{"compound": "Ta₁₁TiAl₃C₉", "space_group": "Cm, monoclinic", "system": "near configuration", "method": "r2SCAN+SOC", "remark": "doubtful: it includes the strain energy of another functional's geometry", "binding energy E_b of the defect pair (negative for attraction) [eV]": 0.422}